Computed values

## rocksalt AgBr (space group Fm-3m), under 6 GPa pressure
PBEsol results
lattice constant a: 5.506 Å
density: 7.473 g/cm³
mean distance to the nearest neighbour: 2.753 Å
shortest distance from Br to its first shell of neighbours: 2.753 Å
longest distance from Br to its first shell of neighbours: 2.753 Å
change in volume: -8.589 %
lab value: AgBr (Fm-3m) at ambient pressure: a = 5.76 Å; AgBr (rock salt, Fm-3m) at ambient pressure: density 6.476 g/cm³ (single crystal, 300 K, X-ray)